Compound & Method & Result \\
\hline
AlGaIn₂Sb₄ model & VASP (HSE06, coarse mesh) & second-order radiative rate coefficient B 1.13 10⁻¹⁰ cm³/s; log10 of the direct eeh Auger coefficient -29.23 cm⁶/s; energy offset of the lowest satellite valley (X or L) -0.0136 eV \\
+1.6%-strained AlIn₃Sb₄ & VASP (HSE06, coarse mesh) & second-order radiative rate coefficient B 1.17 10⁻¹⁰ cm³/s; log10 of the direct eeh Auger coefficient -28.42 cm⁶/s; energy offset of the lowest satellite valley (X or L) 0.416 eV \\
GaSb at +0.6% strain & VASP (mBJ) & second-order radiative rate coefficient B 0.923 10⁻¹⁰ cm³/s; log10 of the direct hole Auger coefficient Cp -29.00 cm⁶/s; energy offset of the lowest satellite valley (X or L) 0.189 eV \\
Ga3InSb4 & VASP (HSE06, coarse mesh) & second-order radiative rate coefficient B 0.522 10⁻¹⁰ cm³/s; log10 of the direct hole Auger coefficient Cp -26.95 cm⁶/s; energy offset of the lowest satellite valley (X or L) 0.351 eV \\
−2%-strained Ga₂In₂As₃Sb & VASP (mBJ) & second-order radiative rate coefficient B 0.278 10⁻¹⁰ cm³/s; log10 of the direct eeh Auger coefficient -27.50 cm⁶/s; energy offset of the lowest satellite valley (X or L) 0.421 eV \\
GaIn3As3Sb at +1% strain & VASP (mBJ) & second-order radiative rate coefficient B 0.109 10⁻¹⁰ cm³/s; log10 of the direct eeh Auger coefficient -25.93 cm⁶/s; energy offset of the lowest satellite valley (X or L) 0.562 eV \\
Ga₄As₃Sb model & golden rule on k·p from HSE with spin-orbit coupling, exact exchange interpolated by composition & second-order radiative rate coefficient B 0.652 10⁻¹⁰ cm³/s \\
−2%-strained Ga₂In₂AsSb₃ & VASP (HSE06, coarse mesh) & second-order radiative rate coefficient B 0.496 10⁻¹⁰ cm³/s; log10 of the direct eeh Auger coefficient -25.87 cm⁶/s; energy offset of the lowest satellite valley (X or L) -0.00838 eV \\